Calculated properties

Ge2NCl, freestanding sheet; HSE06@PBE; calculated energy band gap 1.19 eV
ordered In0.25Ga0.75Se0.625S0.375 in P3m1, uniaxial strain ε = +0.8% along [11-20]; PBE+D3(BJ); a-axis length 3.769 Å; length of lattice vector c 31.82 Å; density 4.807 g cm⁻³; mean nearest-neighbor separation 2.470 Å; shortest S–neighbor distance in the first coordination shell 2.395 Å; first-shell S bond distance (max.) 2.512 Å
MnBiSbTe4, sheet, +3.6% biaxial strain in its plane; PBE+U; max. atomic spin moment m_s 4.610 μB
ordered Ta0.25Nb0.75Se2 in C2/m, P = 5 GPa; LAK; average DOS within approximately ±0.4 eV of the Fermi level 0.615 states/eV per atom
Li5TaO5 in C2/m, +1.5% uniaxial strain along [100]; vdW-DF-cx; average volume per atom 10.1 Å³ per atom
Nb4VN5 in I4/mmm, +3% biaxial strain in the (100) plane; r²SCAN+D3(BJ)-ATM; net magnetic moment μ 0.18 μB per atom
ZnGeN2 in R3m; PET-OMat-S+D3(BJ) (machine-learned potential); formation energy per atom -0.16 eV/atom
Ba3SSe2 in P-6m2; PBE; average electron effective mass 0.62 m₀
ordered Sn0.375Si0.625 in C2/c, at the lattice parameters of Ge3Si5; PW91 (remark: doubtful: the gap is so narrow that the bands may be inverted); average electron effective mass 0.22 m₀
Ti2Ag in I4/mmm, uniaxial strain ε = -1.5% along [110]; PW91; average DOS within approximately ±0.2 eV of the Fermi level 0.766 states/eV per atom; average electron speed at the Fermi level 3.214 10⁵ m/s
PtCoGeSi in Pm; PBEsol; formation energy per atom -0.56 eV/atom
YHf2Zr in Pmm2; WC; formation energy per atom 0.09 eV/atom